DFT results

RPBE gives hexagonal Rb4CuPBr3 in P-6m2 a net magnetic moment of 0.0 μB per atom. PBE predicts that InGaSb2 in P3m1 (at 2 GPa) has a change in volume of -4.457 %.